DFT results

HSE03 predicts that oxygen substituting for nitrogen (O_N) (site 7 of 7) in Hf4Ti3N7 (space group R3m) (14.3% O) has a D(E) averaged from about 0.4 eV below to about 0.4 eV above EF of 0.340 states/eV per atom.

TM predicts that ZrIn2Al (space group I4/mmm) has a D(E) averaged from about 0.4 eV below to about 0.4 eV above EF of 0.348 states/eV per atom.

DFT-r2SCAN predicts that Ni substituting for Pt (site 3 of 4) in Pt9Pd2Au (space group P4/mmm) (1 in 36) has a D(E) averaged from about 0.4 eV below to about 0.4 eV above EF of 1.306 states/eV per atom, a spin polarization near EF of -10.41 % and a highest spin magnetic moment among all atomic sites of 1.138 Bohr magnetons.

DFT-HSE06 gives a neutral vacant cobalt site (Va_Co) in SrRhCoSi2 (space group I-4m2) (25-atom cell) a D(E) averaged from about 0.4 eV below to about 0.4 eV above EF of 0.267 states/eV per atom.